Computed values

At the r2SCAN+rVV10 level, Ga2SnSe3 (R3m) shows a theoretical Kane energy at the minimum direct band gap of 2.48 eV.
According to r2SCAN meta-GGA, Cd2HfO4 (Pnma) has a theoretical Kane energy at the minimum direct band gap of 0.00 eV.